* Au3CuAg2 (C2/m, monoclinic), -1.5% axial strain in the [010] direction: PET-MAD-S 1.6 (machine-learned potential) ΔE vs. the undeformed cell 0.663 meV/atom, uniaxial stress σ (positive in tension) -0.800 GPa
* Ga2SiS (I-42d, tetragonal), +1% axial strain in the [100] direction: LDA ΔE vs. the undeformed cell 0.423 meV/atom, uniaxial stress σ (positive in tension) 0.683 GPa
* ilmenite-type LiNbO3 (R-3), +2% biaxial strain in the (11-20) plane: r²SCAN ΔE vs. the undeformed cell 4.132 meV/atom, average in-plane stress (tensile positive) 2.854 GPa
* K2HOCl (P2_1/m, monoclinic), -1% axial strain in the [001] direction: r²SCAN ΔE vs. the undeformed cell 0.212 meV/atom, uniaxial stress σ (positive in tension) -0.319 GPa
* monoclinic AlNbO4, ε_biax = -2% in the (001) plane: PBEsol ΔE vs. the undeformed cell 11.86 meV/atom, average in-plane stress (tensile positive) -8.300 GPa
* PbO (I4/m, tetragonal), [100]–[001] shear strain: +2.4%: r²SCAN+rVV10 ΔE vs. the undeformed cell 0.049 meV/atom, shear stress 0.029 GPa
* wurtzite CdS (P6_3mc, hexagonal), -2% axial strain in the [0001] direction: r²SCAN ΔE vs. the undeformed cell 1.949 meV/atom, uniaxial stress σ (positive in tension) -1.216 GPa
* MgTl2SiTe4 (I-42m, tetragonal), -3% axial strain in the [100] direction: AM05 ΔE vs. the undeformed cell 2.263 meV/atom, uniaxial stress σ (positive in tension) -0.788 GPa
* Cs2NaIrCl6 (Fm-3m, cubic), under uniaxial strain of +1.6% in the [110] direction, other dimensions fixed: rev-vdW-DF2 ΔE vs. the undeformed cell -2.456 meV/atom, uniaxial stress σ (positive in tension) 0.643 GPa
* GeSi5 (I-4m2, tetragonal), -2% axial strain in the [110] direction: PET-OMat-S (machine-learned potential) ΔE vs. the undeformed cell 2.870 meV/atom, uniaxial stress σ (positive in tension) -2.194 GPa
* Sn2Ge2S3Se (Cm, monoclinic), ε_biax = -2% in the (001) plane: LDA ΔE vs. the undeformed cell 4.830 meV/atom, average in-plane stress (tensile positive) -1.534 GPa
* Mg2Cd2HgSeTe4 (Cm, monoclinic), ε_biax = -2% in the (010) plane: SCAN+rVV10 ΔE vs. the undeformed cell 6.110 meV/atom, average in-plane stress (tensile positive) -1.397 GPa
* Pb2Ti3O8 (C2/m, monoclinic), ε_biax = +0.5% in the (010) plane: LDA ΔE vs. the undeformed cell 0.349 meV/atom, average in-plane stress (tensile positive) 0.846 GPa
* SrSiO3 (Pm-3m), +3% uniaxial strain along [110], other dimensions held: TM ΔE vs. the undeformed cell 12.18 meV/atom, uniaxial stress σ (positive in tension) 12.97 GPa
* Ga4CO4 (I-4, tetragonal), +1.5% axial strain in the [110] direction: PBEsol ΔE vs. the undeformed cell 1.055 meV/atom, uniaxial stress σ (positive in tension) 1.776 GPa
* orthorhombic BaSi2, ε_biax = +0.8% in the (010) plane: r²SCAN ΔE vs. the undeformed cell 0.721 meV/atom, average in-plane stress (tensile positive) 0.479 GPa
* Na2PtI6 (R-3), +3% uniaxial strain along [11-20]: PET-OMat-S+D3(BJ) (machine-learned potential) ΔE vs. the undeformed cell 1.726 meV/atom, uniaxial stress σ (positive in tension) 0.565 GPa
* 2H-ZnS, ε_biax = +2% in the (10-10) plane: vdW-DF2 ΔE vs. the undeformed cell 5.682 meV/atom, average in-plane stress (tensile positive) 2.156 GPa
* B2AsSb (P-4m2), +3% shear strain between [100] and [001]: r²SCAN ΔE vs. the undeformed cell 5.602 meV/atom, shear stress 3.768 GPa
* NbAu5 (Cmmm, orthorhombic), under uniaxial strain of -2.4% in the [001] direction, other dimensions fixed: MACE-MPA-0 (machine-learned potential) (remark: doubtful: it relaxed to a cell whose proportions differ from the given one's by over 8%) ΔE vs. the undeformed cell 5.992 meV/atom, uniaxial stress σ (positive in tension) -4.564 GPa
* Cs2K2Mg4SbAs3 (I4mm, tetragonal), ε_biax = +1.5% in the (001) plane: PET-OMAD-S (machine-learned potential) ΔE vs. the undeformed cell 2.022 meV/atom, average in-plane stress (tensile positive) 0.694 GPa
* Li3BrICl (Cc, monoclinic), ε_biax = +0.75% in the (100) plane: r²SCAN ΔE vs. the undeformed cell 0.348 meV/atom, average in-plane stress (tensile positive) 0.284 GPa
* dolomite CaMgC2O6 (R-3, rhombohedral), +1.5% axial strain in the [0001] direction: LDA ΔE vs. the undeformed cell 0.606 meV/atom, uniaxial stress σ (positive in tension) 1.262 GPa
* cubic Laves phase YbCo2, ε_biax = +1% in the (001) plane: LDA (remark: doubtful) ΔE vs. the undeformed cell 0.919 meV/atom, average in-plane stress (tensile positive) 1.192 GPa